DFT results

Calculations on CH$_{3}$CH$_{2}$CH(ads) on Pt(111) with rev-vdW-DF2 yield a smallest bond length between C of the adsorbate and Pt of the surface of 2.06 Å, a longest intra-adsorbate C-H bond length of 1.12 Å and a longest carbon-carbon bond length in the adsorbate of 1.53 Å.